First-principles data

Within LDA, rhombohedral MgCuPCl (R3m) is found to have an average volume per atom of 18 Å³ per atom.